Computed values

Calculations on Al(C₂H₅)₂F* → Al(C₂H₅)₂* + F* on the Al-terminated Al₃Ta(110) surface with rev-vdW-DF2 (remark: this method missed its lab check) yield an activation barrier from the adsorbed reactant of 0.66 eV and an energy of the transition state relative to the gas-phase reactant of -1.08 eV.
Calculations on Hf(OtBu)4 adsorbed on bare Cu2O(111) (not dissociated, surface concentration 0.81E14 cm-2) with r2SCAN+rVV10 yield a shortest bond from adsorbate Hf to surface O of 2.07 Å, a shortest bond from adsorbate O to surface Cu of 1.90 Å, a largest change in Hf-O bond length on adsorption of 0.242 Å and a largest change in C-O bond length on adsorption of 0.056 Å.
Calculations on a free-standing 1.06 nm diameter [100] nanowire of Nb (Im-3m) (16 atoms per repeat) with RPBE on rescaled r2SCAN geometries (remark: not checked against measurements; run without spin, though it may be magnetic) yield an excess energy over the bulk crystal (0 K) of 0.875 eV/atom and an excess energy per nominal surface area (0 K) of 2.00 J/m².
Calculations on interstitial O₂ in amorphous In-Ga-O (In:Ga = 1:1) (at a site beside a void where it rests at charge 0 as a triplet O2 molecule, with O bonded to In at 2.43 Å, and O bonded to In at 2.42 Å) with HSE06 (relaxed in HSE06) (remark: a learned potential made the glass; not checked against measurements, and a related check on crystals missed; one site in one model) yield an effective correlation energy U of 0.74 eV.
With HSE06 on r2SCAN geometries, we obtain for an O atom (bonded to 3 In and 1 Zn; 3.58 Å from the defect) at interstitial H (charge -1; as a hydroxyl; nearest metals In at 2.4 Å, In at 2.7 Å, In at 2.7 Å, In at 2.7 Å and In at 2.8 Å) in indium zinc oxide (amorphous, 5 In per 1 Zn) (remark: such values missed their lab check; a learned potential made the glass; it may ionize in a larger cell; metals trap two of the electrons, and in HSE06 such forms are almost never as stable as charge +1) a quadrupole coupling C_Q of ¹⁷O of -2.87 MHz.
Calculations on the reaction H₂* + O* → OH* + H* on Ru(101̄5) with harmonic transition-state theory on optB88-vdW//rev-vdW-DF2 (remark: the same calculation in rev-vdW-DF2 missed its lab check on barriers) yield a log10 of the forward rate constant in s⁻¹ (200 °C, per site at unit coverages) of 2.2, a log10 of the forward rate constant in s⁻¹ (300 °C, per site at unit coverages) of 3.9, a log10 of the forward rate constant in s⁻¹ (400 °C, per site at unit coverages) of 5.1 and a log10 of the backward rate constant in s⁻¹ (300 °C, per site at unit coverages) of 2.6.
Calculations on a Ga atom (neighbours O at 1.85, 1.85 and 1.85 Å; nearest metal Zn at 3.01 Å; 2.0 Å from the defect) with the most spin in its sphere at an O vacancy (charge +1; the missing O was bonded to 3 Ga; nearest metals Ga at 1.8 Å, Ga at 2.0 Å, Ga at 2.1 Å, Zn at 3.3 Å and Zn at 3.6 Å) in gallium zinc oxide (amorphous, 1 Ga per 1 Zn) with r²SCAN (remark: a learned potential made the glass; this form is never the stable one in HSE06) yield a net s spin on the atom (in its PAW sphere) of 0.108 electrons, a net p spin on the atom (in its PAW sphere) of 0.113 electrons and a net d spin on the atom (in its PAW sphere) of 0.005 electrons.
Calculations on substitutional Cl on the O site in amorphous In-Ga-O (In:Ga = 2:1) (O site originally coordinated by four In atoms at 2.08, 2.14, 2.15 and 2.40 Å) with r²SCAN (remark: a learned potential made the glass; not checked against measurements; one site in one model; includes a lasting rearrangement of the glass) yield a transition level below conduction band (+1/-1) of -1.01 eV.
With transition-state theory on r2SCAN+rVV10, we obtain for the reaction O-H* + MoCl5 → O-MoCl4* + HCl at a full inhibitor layer of bis(dimethylamino)dimethylsilane (bound by SiMe2(NMe2)2 + H* → SiC4H12N* + C2H7N; 2.3 per nm²) on hydroxylated monoclinic ZrO2(-111), with 4.5 bridging OH per nm² (1.33 nm² cell, gas at 10 Pa) (remark: not checked against measurements; a structure isn't fully relaxed; from a constrained structure, not a true saddle; the final products' energy is unknown; the reference layer relaxed to a lower form; with estimated vibrations) a log10 of the net rate per site in s⁻¹, ignoring competing reactions (250 °C) of -28.6, a log10 of the net rate per site in s⁻¹, ignoring competing reactions (400 °C) of -22.3 and a log10 of the net rate per site in s⁻¹, ignoring competing reactions (550 °C) of -18.3.
Calculations on a regular As-As bond near the interface of Al2O3 on As-terminated In0.5Ga0.5As(001) (1.2 Å into the In0.5Ga0.5As from interface 2, the lower As-terminated (001) face of In0.5Ga0.5As against Al2O3, total charge 0, reaction: As-As + H2O → As-OH + H-As) with HISS (remark: one path at one site in one model; an end point may not be fully relaxed; the path dips below its start; not checked against measurements) yield an energy of the initial state relative to the neutral site alone and H2O in the gas of -0.04 eV.
With r2SCAN+rVV10, we obtain for wurtzite Al0.75Sc0.25N with Mg on 6.25% of the cation sites and compensating vacancies on 2.08% of the N sites (stress-free, one quasi-random Al33Sc12Mg3N47 cell, uniform polarization reversal through the layered hexagonal structure) (remark: this method missed its lab check; real films switch at far lower fields) an intrinsic coercive field from the path's steepest slope (forward) of 15.6 MV/cm and an intrinsic coercive field from the path's steepest slope (backward) of 12.3 MV/cm.
Calculations on [CaCl(H₂O)₆]+ in aqueous media (pentagonal bipyramidal, S = 0) with ωB97M-V/SMD//B3LYP-D4 with no outer waters yield a Wiberg bond order from Ca to Cl of 0.14, a lowest Wiberg bond order from Ca to water of 0.05 and a highest Wiberg bond order from Ca to water of 0.06.
With HISS, we obtain for interstitial F in amorphous InGaZnO4 of low density (5.24 g/cm³) (at a site where it rests at charge -1 as a fluoride ion, with F bonded to Ga at 2.11 Å, In at 2.17 Å, In at 2.25 Å, Fermi level at the conduction band minimum, against ½F2) (remark: a learned potential made the glass; not checked against measurements; one site in one model) a formation energy (charge -1) of -3.36 eV.
With HSE06 (relaxed in HSE06), we obtain for H_i defect in amorphous In-Zn oxide, cation ratio In:Zn = 1:1 (EF at CBM, ½H₂ as reference state, 162-atom structure no. 5) (remark: a learned potential made the glass; not checked against measurements) a formation energy at the most stable site (charge +1) of -1.46 eV, a formation energy at the most stable site (charge -1, counting only the hydride at -1) of 0.63 eV and a formation energy at the most stable site (charge -1, as a hydroxyl beside two trapped electrons) of 0.32 eV.
Calculations on a two-atom system of uncharged Fe and Bi in free space (lowest-energy state found, with respect to the isolated atoms) with scalar-relativistic ωB97M-V (remark: not checked against measurements) yield an interaction energy (0.35 Å apart) of 7729.6 eV, an interaction energy (0.4 Å apart) of 5290.0 eV, an interaction energy (0.45 Å apart) of 3749.1 eV, an interaction energy (0.5 Å apart) of 2716.5 eV, an interaction energy (0.6 Å apart) of 1459.8 eV and an interaction energy (0.7 Å apart) of 820.6 eV.
Calculations on the reaction Bi (second layer) + Ge (top layer) → Bi (top layer) + Ge (second layer) (direct exchange between the top two layers; the two bonded atoms swap places directly, with no adatom or vacancy to help) on clean Si(001)-(2×1) with a top layer of Ge (surface supercell of 2.36 nm²) with transition-state theory on r2SCAN+rVV10 (remark: not checked against measurements) yield a log10 of the rate constant of crossing the barrier in s⁻¹ (400 °C) of 8.0, a log10 of the rate constant of crossing the barrier in s⁻¹ (600 °C) of 9.1, a log10 of the rate constant of crossing the barrier in s⁻¹ (800 °C) of 9.9 and a log10 of the rate constant of crossing the barrier in s⁻¹ (1000 °C) of 10.4.